Simulation summary

A tellurium dopant on a sulfur site (TeS) (site 2 of 2) in ordered CdS0.5Se0.5 (space group #25) (1/6 substitution) was studied in PBEsol, where its substitution energy equals 0.6 eV.